monoclinic TaMnFe2Co4As4 (Pm, #6) by rMS-RPBEl (remark: doubtful: it includes the strain energy of another functional's geometry) → enthalpy of mixing ΔH_mix from the Pmc21 end members MnFeCo2As2 and TaFeCo2As2 3.436 meV per atom